We ran DFT (r2SCAN) on Y2SiS [I41/amd] and found that its stiffness coefficient c11 is 191 GPa, its stiffness coefficient c12 is 25.4 GPa, its stiffness coefficient c13 is 23.9 GPa, its stiffness coefficient c33 is 179 GPa, its stiffness coefficient c44 is 39.7 GPa and its stiffness coefficient c66 is 45.8 GPa. We ran DFT (r2SCAN) on Ga₅Mn₂Nb [I4/mmm] and found that its stiffness coefficient c11 is 205 GPa, its stiffness coefficient c12 is 69.8 GPa, its stiffness coefficient c13 is 78.3 GPa, its stiffness coefficient c33 is 148 GPa, its stiffness coefficient c44 is 70.3 GPa and its stiffness coefficient c66 is 90.8 GPa. We ran DFT (r2SCAN) on Cu₃O₁₄P₄ [P1̄] and found that its stiffness coefficient c11 is 135 GPa, its stiffness coefficient c12 is 15.2 GPa, its stiffness coefficient c13 is 32.8 GPa, its stiffness coefficient c22 is 106 GPa, its stiffness coefficient c23 is 23.1 GPa and its stiffness coefficient c33 is 67.3 GPa. When Co3Si [Cmcm] is calculated with DFT (r2SCAN), the stiffness coefficient c11 is 337 GPa, the stiffness coefficient c12 is 217 GPa, the stiffness coefficient c13 is 181 GPa, the stiffness coefficient c22 is 321 GPa, the stiffness coefficient c23 is 118 GPa and the stiffness coefficient c33 is 368 GPa. We ran r2SCAN+rVV10 on K2MnSe2 [Ibam] and found that its stiffness coefficient c44 is 6.3 GPa, its stiffness coefficient c55 is 14.1 GPa and its stiffness coefficient c66 is 7.9 GPa. When Mn4GeAs3 [Pmm2] is calculated with DFT (r2SCAN), the stiffness coefficient c11 is 120 GPa, the stiffness coefficient c12 is 32.9 GPa, the stiffness coefficient c13 is 53.2 GPa, the stiffness coefficient c22 is 105 GPa, the stiffness coefficient c23 is 33.6 GPa and the stiffness coefficient c33 is 122 GPa. When strontium zinc oxysulfide (SrZnOS) [Cmc2₁] is calculated with DFT (r2SCAN), the stiffness coefficient c44 is 27.1 GPa, the stiffness coefficient c55 is 22.4 GPa and the stiffness coefficient c66 is 43.1 GPa. When GeLa₂Ru₃ [R3̄m] is calculated with DFT (r2SCAN), the stiffness coefficient c11 is 174 GPa, the stiffness coefficient c12 is 111 GPa, the stiffness coefficient c13 is 108 GPa, the stiffness coefficient c33 is 226 GPa, the stiffness coefficient c44 is 25.9 GPa and the stiffness coefficient c14 is 1.8 GPa.